Calculated properties

## low-cristobalite SiO2(101) (single-silanol coverage: 4.9 nm⁻²), band of the O-H stretch of hydrogen-bonded OH bonded to Si (one mode per cell) at the reacting site before the step Zn-O-H* + Hf(NMe2)4 → Zn-O-Hf(NMe2)3* + HNMe2 (earlier: ZnMe2 binds at O-H and loses Me as CH4, then H2O replaces the grafted group's Me with OH, releasing CH4), computational cell 1.6 nm² in area
DFT-PBEsol results
remark: not checked against measurements; rough, from few k-points
IR intensity per cell summed over both in-plane directions: 2000 km/mol